| crystal | functional | remark | result |
|---|---|---|---|
| cubic Mg<sub>3</sub>NF<sub>3</sub>(100) grown on tetragonal LaOF(001) | r2SCAN+rVV10 with HSE06 band edges | - | valence offset (film less substrate) 0.419 eV; conduction offset (film less substrate) -0.492 eV |
| GaAs/In<sub>0.125</sub>Al<sub>0.1875</sub>Ga<sub>0.6875</sub>As<sub>0.75</sub>Sb<sub>0.25</sub> heterojunction on a (001) GaAs substrate | HSE06 + spin-orbit coupling | - | electron barrier from the first layer into the second 0.105 eV; hole barrier from the first layer into the second -0.346 eV; calculated first layer's gap 1.30 eV; calculated second layer's gap 1.06 eV |
| NbSi2(10-10) on K2PtCl6(110) | r2SCAN+rVV10 | this method failed a lab check: work of separation | work of separation 1.46 J/m² |
| Pnma BaCu2Se2(100) on P-4m2 InGaP2(112) [zincblende (110)] | r2SCAN+rVV10 | - | work of separation 1.29 J/m²; shortest distance across 2.18 Å; interface dipole -0.0959 eV |